Calculations on SrPd2Al (space group Pmmn) with PET-OMat-S (machine-learned potential) yield a polycrystalline shear modulus in the Voigt-Reuss-Hill approximation of 20.44 GPa, a VRH-averaged elastic modulus E of 54.13 GPa, a ν (Hill average) of 0.324, an aggregate compressional wave velocity VP of 3.619 km/s, a speed of sound (shear waves, polycrystal) of 1.846 km/s and a Debye temperature (elastic) of 217.6 K.
Calculations on LiZnSbO4 (space group I-4) with PBEsol yield a polycrystalline shear modulus in the Voigt-Reuss-Hill approximation of 13.87 GPa, a VRH-averaged elastic modulus E of 37.73 GPa, a C11 of 43.62 GPa, a C12 of 39.74 GPa and a C13 of 53.73 GPa.
Calculations on Mg4PdGa (space group I422) with PET-OMat-S (machine-learned potential) yield a polycrystalline shear modulus in the Voigt-Reuss-Hill approximation of 22.84 GPa, a VRH-averaged elastic modulus E of 60.32 GPa, a C11 of 75.13 GPa, a C12 of 60.53 GPa, a C13 of 33.09 GPa and a C33 of 101.1 GPa.
With PBEsol, we obtain for Li2SiO3 (space group Cc) a polycrystalline shear modulus in the Voigt-Reuss-Hill approximation of 45.72 GPa, a VRH-averaged elastic modulus E of 113.6 GPa, a ν (Hill average) of 0.242, an aggregate compressional wave velocity VP of 7.282 km/s and a speed of sound (shear waves, polycrystal) of 4.246 km/s.
With EAM (force field), we obtain for MgZrAg (space group P4/nmm) (remark: doubtful: it relaxed to a cell whose proportions differ from the given one's by over 8%) a polycrystalline shear modulus in the Voigt-Reuss-Hill approximation of 18.49 GPa, a VRH-averaged elastic modulus E of 50.89 GPa, a C11 of 73.20 GPa, a C12 of 69.63 GPa, a C13 of 65.96 GPa and a C33 of 69.64 GPa.
Calculations on ordered PtSe0.25S0.75 (space group I-42m) with r2SCAN yield a polycrystalline shear modulus in the Voigt-Reuss-Hill approximation of 32.21 GPa, a VRH-averaged elastic modulus E of 89.61 GPa, a maximum phonon frequency at Γ (simulation cell) of 441.5 cm^-1 and a ν (Hill average) of 0.391.
With PBEsol, we obtain for ordered Ba0.75Sr0.25C2 (space group C2) a polycrystalline shear modulus in the Voigt-Reuss-Hill approximation of 10.28 GPa, a VRH-averaged elastic modulus E of 28.69 GPa, a maximum phonon frequency at Γ (simulation cell) of 1860 cm^-1, a mixing enthalpy with respect to C2/c BaC2 and C2/c SrC2 of 3.027 meV/atom, a ν (Hill average) of 0.396 and an aggregate compressional wave velocity VP of 3.944 km/s.
Calculations on MgCdSnSe2S (space group Cm) with PBEsol yield a polycrystalline shear modulus in the Voigt-Reuss-Hill approximation of 29.47 GPa, a VRH-averaged elastic modulus E of 76.99 GPa, a maximum phonon frequency at Γ (simulation cell) of 260.7 cm^-1, a mixing enthalpy with respect to P3m1 MgCdSnS3 and P3m1 MgCdSnSe3 of 5.070 meV/atom, a ν (Hill average) of 0.306 and an aggregate compressional wave velocity VP of 4.357 km/s.